DFT results

1. C4H14N2O6P2Zn2 [P21/c]: r²SCAN+rVV10 VB1–VB2 splitting 0.00 eV
2. Zn2CuSbSe4 [I-42m, No. 121]: r²SCAN+rVV10 VB1–VB2 splitting 0.88 eV
3. ZnMg2BN3 [P6_3/mmc, No. 194]: r2SCAN VB1–VB2 splitting 0.00 eV
4. Pb2RaP2 [R-3m, No. 166]: r²SCAN+rVV10 VB1–VB2 splitting 1.11 eV
5. KTlS4 [P1]: r²SCAN+rVV10 VB1–VB2 splitting 1.27 eV
6. C6H8BrNO [P21/c]: r²SCAN+rVV10 VB1–VB2 splitting 0.00 eV
7. ThH2Po [Pmmn, No. 59]: r2SCAN VB1–VB2 splitting 0.41 eV
8. Rb3La3CeS8 [R-3m]: r²SCAN+rVV10 VB1–VB2 splitting 0.00 eV
9. PtK2Se2 [Immm, No. 71]: r²SCAN+rVV10 VB1–VB2 splitting 0.56 eV
10. Na3O3N [I4cm, No. 108]: r2SCAN VB1–VB2 splitting 0.00 eV
11. Y3ScO6 [Cmc21]: r2SCAN VB1–VB2 splitting 0.06 eV
12. K4GeBr6 [P4/mnc, No. 128]: r²SCAN+rVV10 VB1–VB2 splitting 0.00 eV
13. Bi2Sr3BaO [I4mm, No. 107]: r²SCAN+rVV10 VB1–VB2 splitting 0.00 eV
14. Bi2Ca2Ba2Se [I4/mmm, No. 139]: r²SCAN+rVV10 VB1–VB2 splitting 0.00 eV
15. InNaSe2 [R-3m, No. 166]: r2SCAN VB1–VB2 splitting 0.00 eV
16. HfK2Se3 [Cmcm, No. 63]: r²SCAN+rVV10 VB1–VB2 splitting 0.19 eV
17. cristobalite-type boron phosphate [I-4, No. 82]: r2SCAN VB1–VB2 splitting 0.00 eV
18. Al2Ag2GeO6 [C2/m, No. 12]: r2SCAN VB1–VB2 splitting 1.24 eV
19. TlV3O12Se2 [P6_3, No. 173]: r²SCAN+rVV10 VB1–VB2 splitting 0.00 eV
20. V3Th2KO12 [C2/c, No. 15]: r2SCAN VB1–VB2 splitting 0.00 eV
21. Fr3ICl2 [P-3m1, No. 164]: r²SCAN+rVV10 VB1–VB2 splitting 0.00 eV
22. C13H15Cl2NO2 [P-1, No. 2]: r²SCAN+rVV10 VB1–VB2 splitting 0.26 eV
23. Hg3Te2IBr [C2/m]: r²SCAN+rVV10 VB1–VB2 splitting 0.06 eV
24. AgCaAsO4 [Cmcm, No. 63]: r2SCAN VB1–VB2 splitting 0.00 eV
25. PdMgLi2F6 [P1, No. 1]: r2SCAN VB1–VB2 splitting 0.45 eV
26. ZrHf3O8 [P1, No. 1]: r2SCAN VB1–VB2 splitting 0.05 eV
27. Pr2Pd2O7 [Fd-3m]: r2SCAN VB1–VB2 splitting 0.00 eV
28. BeCaNaF5 [C2/c, No. 15]: r2SCAN VB1–VB2 splitting 0.00 eV
29. NaH4F5 [I4_1/a, No. 88]: r2SCAN VB1–VB2 splitting 0.00 eV
30. CH8GaN [C2/c]: r²SCAN+rVV10 VB1–VB2 splitting 0.00 eV
31. ScLa2K3Se6 [C2/m, No. 12]: r²SCAN+rVV10 VB1–VB2 splitting 0.00 eV
32. C6H2N3O7Tl [P2_1/c, No. 14]: r²SCAN+rVV10 VB1–VB2 splitting 0.00 eV